{"formula": "Ge2SnCl7F", "sg": "No. 8", "xc": "MACE-MPA-0 (machine-learned potential)", "remark": "doubtful: it includes the strain energy of another functional's geometry", "E_mix (ref. Ge2SnF8 and Ge2SnCl8, both C2/m) [meV/atom]": -7.204}